First-principles data

| Crystal | Symmetry | System | Method | Result |
|---|---|---|---|---|
| 4H-SiC | P63mc, hexagonal | point defect Co_Si, 4H polytype, charge -2, spin 3/2, on the hexagonal site of Si, about C3v symmetry, nucleus: C with 3 Si at 1.82 to 1.83 Å and 1 Co at 2.02 Å, 2.02 Å from the atom with the most spin, mean of 3 alike | DFT-HSE06 | A_iso(¹³C) -0.52 MHz; anisotropic ¹³C HFC A_aniso (A∥ = A_iso + 2A_aniso) 1.96 MHz; spin-up minus spin-down electron count in the atom's Voronoi cell 0.052 electrons; Np↑ − Np↓ in the atom's PAW sphere 0.016 electrons |
| diamond (C) | - | (B_C–V_C) defect complex, charge -1, spin 1, about C3v symmetry, nucleus: C with 4 C at 1.54 to 1.56 Å, 2.46 Å from the atom with the most spin, mean of 3 alike | DFT-HSE06 | A_iso(¹³C) 13.3 MHz; anisotropic ¹³C HFC A_aniso (A∥ = A_iso + 2A_aniso) 1.89 MHz; spin-up minus spin-down electron count in the atom's Voronoi cell 0.028 electrons; s-orbital spin population in the atom's PAW sphere 0.004 electrons; Np↑ − Np↓ in the atom's PAW sphere 0.018 electrons |